Simulation summary

Calculations on the band of the antisymmetric C-H stretch of CH3 bonded to Ga (4 modes per cell) at the reacting site after the step O-SiMe3* + GaMe3 → O-GaMe2* + SiMe4 (earlier: SiMe3(NMe2) binds at O-H and loses NMe2 as HNMe2) on hydroxylated α-cristobalite SiO2(101) (single silanols, 4.9 OH/nm²) (lateral cell size 1.6 nm²) with r2SCAN+rVV10 (remark: such values missed their lab check in r2SCAN+rVV10; the product may have lower forms) yield a harmonic wave number of the lowest-energy mode in the band of 3107 cm⁻¹, a highest harmonic normal-mode frequency within the band of 3127 cm⁻¹, a harmonic vibrational wavenumber for light polarised along the surface normal of 3116 cm⁻¹ and a harmonic wavenumber for an electric field parallel to the surface of 3110 cm⁻¹.
Calculations on the band of the C-C stretch of CH3 bonded to C (mixed with the rock of CH3 bonded to C; skeletal bend at C bonded to three C and N; the highest in wavenumber of 3 such; 4 modes per cell) at the reacting site after the step Si-H* + Mo(NtBu)2(NMe2)2 → Si-Mo(NtBu)2(NMe2)* + HNMe2 on H/Si(100)-(2×1) at 1 ML coverage (one H on each dimerized Si) (lateral cell size 1.2 nm²) with r2SCAN+rVV10 (remark: the product may have lower forms) yield a harmonic wave number of the lowest-energy mode in the band of 1224 cm⁻¹, a highest harmonic normal-mode frequency within the band of 1233 cm⁻¹, a harmonic vibrational wavenumber for light polarised along the surface normal of 1224 cm⁻¹ and a harmonic wavenumber for an electric field parallel to the surface of 1230 cm⁻¹.